{"compound": "zinc-blende boron nitride", "system": "migration of the Mn interstitial, q=0, unpaired electrons: 1", "method": "hybrid DFT (HSE06)", "remark": "If the spin changes on the way, to 3 unpaired electrons, the barrier in r2SCAN could be as low as 1.60 eV; If the spin changes on the way, to 3 unpaired electrons, the barrier in HSE06 could be as low as 1.38 eV; this method missed its lab check", "3D migration barrier [eV]": 1.82}
{"compound": "tetragonal Pd2TmSi2 (103) surface", "space_group": "I4/mmm", "system": "terminated by Pd over Si", "method": "DFT (r2SCAN)", "surface energy σ [J/m2]": 1.40}